Computed values

At the r2SCAN ΔSCF on r2SCAN+rVV10 geometries level, a surface Si atom (bonded to 3 N, and to C of the adsorbate; 0.2 Å below the adsorbate-free surface's top heavy atom) beside reacted SiH(NMe2)3 (split into C6H18N3Si (on N and Si) and H (on N)) on beta-Si₃N₄ (0001) (clean surface) (adsorbed at an areal density of 0.67/nm²) (remark: its lab check passed, but had no case like this; the surface is metastable, as it has a lower form; other products may be lower) shows a core-level Si 2p3/2 binding energy (from the vacuum level of the adsorbate-free surface, calibrated to one measured line) of 105.96 eV, a core-level Si 2p3/2 binding-energy shift (relative to the substrate's own line) of -0.85 eV, an initial-state part of the Si 2p3/2 shift (relative to the substrate's own line) of -0.83 eV and a final-state (screening) part of the Si 2p3/2 shift (relative to the substrate's own line) of -0.02 eV. According to r2SCAN+rVV10, the reaction O-H* + AsCl3 → O-AsCl2* + HCl (first ligand exchange) on hydroxylated monoclinic HfO₂ (1̄11) with terminal and bridging OH densities of 2.3 and 2.3 nm⁻² respectively (simulation box cross-sectional area: 1.31 nm2) (remark: the reference surface relaxed to a lower form; the surface rearranged as it relaxed; charges from the smooth valence density) has a Bader charge of the reacting As atom at the transition state of 1.53 e and a Bader charge of the reacting Cl atom at the transition state of -0.57 e. According to harmonic transition-state theory on rev-vdW-DF2, the reaction SiClF2* → SiF2* + Cl* on Si-terminated ZrSi2(021) (axes c < a < b) (remark: this method missed its lab check on barriers) has a log10 of the forward rate constant in s⁻¹ (200 °C) of 6.8, a log10 of the forward rate constant in s⁻¹ (300 °C) of 7.7, a log10 of the forward rate constant in s⁻¹ (400 °C) of 8.4 and a log10 of the backward rate constant in s⁻¹ (300 °C, per site at unit coverages) of 2.8. At the r2SCAN+rVV10 level, a shorted metal-ferroelectric-metal structure of Pca2_1 Hf₀.₅Zr₀.₅O₂(001) with Ti-terminated TiN(111) as top and bottom electrodes (8 cation planes thick, ordered alloy, rock-salt TiN strained to fit the film, abrupt single-domain model, polarization counted from cubic fluorite, with W in place of the metal of the electrode's first plane at its top interface, at the bottom electrode) (remark: this method missed its lab check; includes any change in the interface's bonding) shows a change in the electron barrier on polarization switching (pointing away from the electrode minus toward it) of 0.58 eV and an effective screening length of 0.049 Å. According to transition-state theory on PBEsol with r2SCAN+rVV10's prefactor, a single Ti adatom at a B step (with a triangular microfacet) of Al(111) (remark: the same calculation in r2SCAN+rVV10 missed its lab check on barriers; the adatom is metastable, as it's lower once it enters or rearranges the surface; functionals disagree on its spin; the prefactor is assumed, and may be tenfold off; only a scale, as the barrier is under 3 kT) has a rate per path of descending the step by exchange (25 °C) of 2.6e+11 s⁻¹, a rate per path of descending the step by exchange (100 °C) of 4.2e+11 s⁻¹, a rate per path of descending the step by exchange (250 °C) of 7.2e+11 s⁻¹ and a rate per path of descending the step by exchange (400 °C) of 9.8e+11 s⁻¹. At the PBEsol ΔSCF on r2SCAN+rVV10 geometries level, a C atom (in C5HCuF6O2; bonded to 3 F and C; one of 2 alike) of the adsorbed product of the step Si-H* + Cu(hfac)2 → Si-Cu(hfac)* + Hhfac on Si(100)-(2×1), with one H on each dimer atom (coverage 0.85 per nm²) (remark: its lab check passed, but had no case like this; the product may have lower forms) shows a core-level C 1s binding energy (from the vacuum level of the adsorbate-free surface, calibrated to one measured line) of 296.57 eV. At the r2SCAN+rVV10 level, the ligand transfer F* + TiCl4 → Cl* + TiFCl3, which hands Cl to a top Sn atom (originally bonded to 6 F; already with 1 Cl in place of as many F) on SnF₄(001) surface (periodic surface cell, 1.65 nm² in area) shows a zero-point correction to the adsorption energy before reaction of 0.02 eV. At the PBEsol ΔSCF on r2SCAN+rVV10 geometries level, a C atom (bonded to 2 H and 2 C; one of 2 alike) of intact adsorbed (di-sec-butylamino)silane on bare (111)-oriented copper surface (adsorbed at an areal density of 1.14/nm²) (remark: not checked against measurements) shows a core-level C 1s binding-energy shift (relative to C bonded to 2 H and 2 C in gaseous SiH3(NsBu2), after adding the adsorbate-free surface's work function) of -0.84 eV. According to HSE06, the Li_Mg–N_O complex in magnesium oxide (MgO) (Fm3̄m) (q = -1, S = 1/2, near-C4v symmetry) has a net spin on all the Li atoms of 0.04 electrons, a net spin on all the Mg atoms of 0.04 electrons, a net spin on all the N atoms of 0.80 electrons and a net spin on all the O atoms of 0.12 electrons. At the G0W0@ωB97X-D3(BJ)//ωB97X-D3(BJ) level, gaseous MoPhF5 (name: pentafluoro(phenyl)molybdenum) (remark: not checked against measurements) shows a binding energy of occupied level 13 (counted from the highest, with levels of like energy grouped) of 15.9 eV, a binding energy of occupied level 14 (counted from the highest, with levels of like energy grouped) of 16.4 eV, a binding energy of occupied level 15 (counted from the highest, with levels of like energy grouped) of 17.1 eV, a binding energy of occupied level 16 (counted from the highest, with levels of like energy grouped) of 17.4 eV, a binding energy of occupied level 17 (counted from the highest, with levels of like energy grouped) of 18.0 eV and a binding energy of occupied level 18 (counted from the highest, with levels of like energy grouped) of 18.0 eV. At the r2SCAN level, amorphous indium titanium oxide (In:Ti = 5:1 in atomic ratio) with interstitial hydrogen (sample-averaged, Fermi level at the conduction band minimum (n-type limit), ½H₂ reference) (remark: a learned potential made the glass; the activation energy is too high, to judge by measurements on In-Ga-Zn oxides) shows a lowest formation energy plus long-range migration barrier (charge +1) of 0.14 eV. According to PBEsol ΔSCF on r2SCAN geometries, the V_Zn–Hᵢ complex in zinc-blende ZnS (F4̄3m) (charge -1, atom: Zn with 4 S at 2.27 to 2.38 Å, 3.7 Å from the defect) (remark: such values missed their lab check, which had only other elements) has a core-level Zn 2p binding-energy shift (relative to the perfect crystal) of -0.55 eV. At the TASK level, the Ga_Al centre near the interface of Al₂O₃-capped GaN(0001) (0.9 Å deep in a-Al₂O₃ on N-face GaN (0001̄), interface 2, 1 N + 3 O neighbours) (remark: one site in one model; shallow levels aren't counted) shows a stable charge across the gap of GaN of 0.00 e. According to ωB97M-V//ωB97X-D3(BJ), gaseous Ru(CO)2(tBu-dad) (name: dicarbonyl(1,4-di-tert-butyl-1,4-diazabutadiene)ruthenium) has a Ru 4d share of the extra electron's orbital in the relaxed anion of 78 %, a Ru 5s share of the extra electron's orbital in the relaxed anion of 18 % and a root-mean-square radius of the extra electron's orbital in the relaxed anion of 1.4 Å. At the r2SCAN+rVV10 level, a free-standing α-PbO₂-type (Pbcn) TiO₂(100) slab with 6 cation layers (planes indexed using lattice constants 4.5, 5.5, 4.9 Å, after adsorption of 1 HF on each face of the 27 Å² cell) (remark: not checked against measurements) shows a mean cation Bader charge in cation layer 1 (counted from the surface, mean of both faces) of 2.31 e, a mean cation Bader charge in cation layer 2 (counted from the surface, mean of both faces) of 2.35 e and a mean cation Bader charge in cation layer 3 (counted from the surface, mean of both faces) of 2.35 e. According to PBEsol on HSE06 geometries, the Mg_Zr–Ta_Zr complex in monoclinic zirconium dioxide (charge -2, spin 1/2, about C1 symmetry, nucleus: O with 1 Ta at 2.02 Å and 2 Zr at 2.09 to 2.14 Å, 2.02 Å from the atom with the most spin) has an isotropic ¹⁷O hyperfine coupling a of 2.82 MHz, an axial ¹⁷O hyperfine coupling b (A∥ = a + 2b) of -1.95 MHz, a quadrupole coupling eQVzz/h of ¹⁷O of -1.43 MHz and a net spin on the atom (in its Voronoi cell) of 0.028 electrons. At the LAK on r2SCAN geometries level, ZnSe:Br (F-43m, N_Br = 6.9×10²⁰ cm⁻³, 3.12% of Se sites) (periodically repeated neutral dopants, lattice constants fixed at the undoped r2SCAN values, no SOC) (remark: not checked against measurements) shows a band velocity relative to the undoped band's (corrected for the array's band folding, at the Fermi surface) of 0.98, a spectral weight kept by the unfolded band (at the Fermi surface) of 95 %, a share of the band on Br (at the Fermi surface) of 2.3 % and a share of the band on the replaced atom before doping (at the Fermi surface) of 1.7 %. At the ωB97M-V//PBE0-D3(BJ) level, the gas-phase reaction InMe3(NH3) → InMe3 + NH3 (remark: this method missed its lab check) shows a Gibbs energy of reaction at 500 K and 1 bar of -8 kJ/mol and a Gibbs energy of reaction at 700 K and 1 bar of -35 kJ/mol. According to r2SCAN+rVV10, the etch step (*Ge)2(*GeH)Si(OH) + HF(g) + HF(g) → (*Ge)2(*GeH)SiF + HF(g) + H2O(g) (HF replacing OH, with a second HF as the proton's relay) on Si0.5Ge0.5(100), with OH on each dimer's Si and H on its Ge, on alternate sides of the row (at the Si that starts bonded to O at 1.66, Ge at 2.39, Ge at 2.39 and Ge at 2.46 Å, whose 1.66 Å bond breaks, 1.22 nm² cell) (remark: this method missed its lab check on barriers; one random arrangement of the alloy) has an activation barrier (from the adsorbed state) of 1.00 eV and an overall barrier (largest rise from any state to a later one, desorption included) of 1.05 eV. At the DD-PBE0 on HSE06 geometries level, the C_Si–C_Si complex in 4H-silicon carbide (4H polytype, charge +1, spin 1/2, on the quasi-cubic site of Si and the quasi-cubic site of Si, about C1 symmetry, nucleus: Si with 4 C at 1.87 to 1.90 Å, 1.9 Å from the atom with the most spin) (remark: the isotropic part lacks core polarization) shows an isotropic ²⁹Si hyperfine coupling a of 31.2 MHz and an axial ²⁹Si hyperfine coupling b (A∥ = a + 2b) of 0.69 MHz. According to HSE06, the point defect Rh_Ga in beta-gallium(III) oxide (C2/m) (charge +2, spin 1, on the Ga site with 6 O at a mean 2.00 Å, about Cs symmetry, nucleus: O with 3 Ga at 1.92 to 2.10 Å and 1 Rh at 2.01 Å, 2.01 Å from the atom with the most spin, mean of 2 alike) has an isotropic ¹⁷O hyperfine coupling a of 0.34 MHz, an axial ¹⁷O hyperfine coupling b (A∥ = a + 2b) of -2.71 MHz, a quadrupole coupling eQVzz/h of ¹⁷O of -4.04 MHz, a field-gradient asymmetry η of 0.57, a net spin on the atom (in its Voronoi cell) of 0.012 electrons and a net p spin on the atom (in its PAW sphere) of 0.007 electrons. At the PBE0-D3(BJ)/SMD//B3LYP-D4 with no outer waters level, [Co(C₂H₄NO₂)(H₂O)₄]²⁺ + C₂H₄NO₂⁻ = [Co(C₂H₄NO₂)₂(H₂O)₂]⁺ + 2 H₂O (aqueous) (ligand, in any protonation state: glycinate) (remark: the same calculation in ωB97M-V/SMD missed its lab check; the method's mean absolute error on like measurements is 10.0 log units) shows a log10 of the binding constant at 25 °C of 25.1. According to r2SCAN, cadmium selenide (CdSe) (P6₃mc) (WZ, [101̄0] tension, other σij = 0) has a true tensile stress (at 22.5% tensile strain) of 2.73 GPa. At the r2SCAN level, an O atom (bonded to 3 In and 1 Ga; 3.07 Å from the defect) at interstitial H (charge +1; as a hydroxyl; nearest metals Zn at 2.4 Å, Ga at 2.5 Å, Zn at 2.5 Å, In at 2.9 Å and In at 3.1 Å) in amorphous In-Ga-Zn oxide (In:Ga:Zn = 3:2:1) (remark: such values missed their lab check; a learned potential made the glass) shows a quadrupole coupling C_Q of ¹⁷O of -2.67 MHz and a field-gradient asymmetry η of 0.51. According to r2SCAN, an O vacancy holding one H in amorphous In-Ga-Zn oxide (In:Ga:Zn = 3:1:1) (charge -1, with H bonded to Ga at 1.79 Å, In at 1.80 Å, and 2.50 Å from the nearest O) (remark: a learned potential made the glass; this method's wavenumbers just missed their lab check) has a highest harmonic wavenumber of H of 1629 cm-1 and a Bader charge of H of -0.44 e. At the optB88-vdW//rev-vdW-DF2 level, MoO2Br2 adsorbed on Si-terminated Mo3Si(110) precovered with 3.7 N(CH3)2 per nm² (1.35 nm² cell) (remark: the same calculation in rev-vdW-DF2 missed its lab check on clean surfaces; the layer rearranges into a higher form than its reference, and a lower one may exist; the search may have missed a lower arrangement of the layer) shows an adsorption energy (negative if bound) of -2.62 eV. At the HISS level, Mn on Ga's site next to S on N's site in wurtzite GaN (P63mc) (net spin 3 μB at charge +2 and 4 μB at charge +1) (remark: the pair isn't bound at some charges; such values missed their lab check) shows a relaxation energy (charge +2, from the geometry of charge +1) of 0.52 eV, a Huang Rhys factor (charge +2, from the geometry of charge +1) of 11, an effective phonon energy (charge +2, along the +2/+1 configuration coordinate) of 39 meV, a relaxation energy (charge +1, from the geometry of charge +2) of 0.60 eV, a Huang Rhys factor (charge +1, from the geometry of charge +2) of 13 and an effective phonon energy (charge +1, along the +2/+1 configuration coordinate) of 42 meV. According to rev-vdW-DF2, CH₃CN adsorbed on the Si-terminated CoSi₂(111) surface pre-covered by 2.7 Co nm⁻² (slab area 1.12 × 10⁻¹⁴ cm² per cell) has a shortest bond from adsorbate C to surface Co of 1.90 Å, a shortest bond from adsorbate N to surface Si of 1.75 Å, a shortest bond from adsorbate N to surface Co of 2.03 Å, a C-H bond length within the adsorbate of 1.10 Å, a C-C bond length within the adsorbate of 1.51 Å and a C-N bond length within the adsorbate of 1.29 Å. At the ωB97M-V/SMD//B3LYP-D4 level, the oxidation of the Si–H bond in Si(OH)₃-H by ClO⁻ in water (with 3 extra water molecules treated explicitly, 1 mol L⁻¹ etchant, oxidation via a multistep mechanism) (remark: this method missed its lab check; only the oxidant's O transfer was searched, and its Cl transfer may be much faster) shows a gas-phase electronic part of the Gibbs energy barrier at 25 °C of -61.6 kJ/mol, a continuum solvation part of the Gibbs energy barrier at 25 °C of 61.0 kJ/mol, a zero-point part of the Gibbs energy barrier at 25 °C of 14.4 kJ/mol, a thermal enthalpy part of the Gibbs energy barrier at 25 °C of -5.2 kJ/mol and an entropic (-TΔS) part of the Gibbs energy barrier at 25 °C of 63.9 kJ/mol. According to CCSD(T)//ωB97X-D3(BJ), WO(NH₂)₂F₂ + NH₃ → WO(NH₂)₃F + HF (gas-phase protonolysis) (remark: the same calculation in ωB97M-V missed its lab check on activation energies; the saddle lies below the separated products; its basis overbinds saddles with such heavy atoms, so the barrier is probably too low) has an activation enthalpy at 298 K (from separated reactants, singlet path) of 33.5 kJ/mol. According to r2SCAN with semicore states, an O atom (bonded to 1 In and 3 Zn at 1.89 to 2.21 Å) in amorphous InGaZnO4 (cooled at 3 K/ps) (defect-free, quenched sample 6) (remark: such values missed their lab check; a learned potential made the glass) has a quadrupole coupling C_Q of ¹⁷O of -1.65 MHz. At the HSE06 level, the point defect Cr_Al in ordered Ga₀.₇₅Al₀.₂₅P (P4̄3m) (ordered alloy) (remark: this method missed its lab check on levels) shows an emission width at 300 K (electron capture at charge 0) of 0.26 eV.